* Zn4Mg8Y (space group I4/mmm): r2SCAN meta-GGA mean Bader basin volume (Y) 21.1 Å³, mean Bader basin volume (Mg) 9.6 Å³, mean Bader basin volume (Zn) 37.7 Å³
* KGdNiO3 (space group Cmcm): r2SCAN+U distance to the next valence band of its spin 0.05 eV
* KH2F8As (space group C2/m): r2SCAN meta-GGA theoretical least direct gap 6.76 eV
* CuIrLa2Ge4 (space group Amm2), Ir-193 Mossbauer data: r2SCAN meta-GGA isomer shift against Ir metal (Ir) 0.12 mm/s
* Zn4Ag4Ba (space group I4/m): r2SCAN meta-GGA absorption of a small sphere in water (400 to 700 nm) 27 μm²/μm³, absorption of a small sphere in water (700 to 1350 nm) 3.4 μm²/μm³
* EuSrI4 (space group P2/m): r2SCAN+rVV10 electron mass within layers 0.56 m_e, electron density of states mass 0.64 m_e, effective density of conduction states at 300 K 1.3e+19 per cm³, distance to the next conduction band of its spin 0.04 eV, distance to the conduction bottom of the other spin 0.32 eV, hole mass 40 m_e
* RbIn3S5 (space group P2/m): r2SCAN+rVV10 shifted to the HSE06 gap theoretical onset above band gap 0.54 eV, onset of direct absorption at 10 per μm 3.61 eV, direct absorption at 589 nm 0.00 per μm, efficiency of an ideal solar cell 0.5 μm thick by direct absorption 9.2 %
* ZnFe2Ta (space group Fm-3m): r2SCAN meta-GGA mean Bader basin volume (Ta) 15.0 Å³, mean Bader basin volume (Fe) 13.1 Å³, mean Bader basin volume (Zn) 12.5 Å³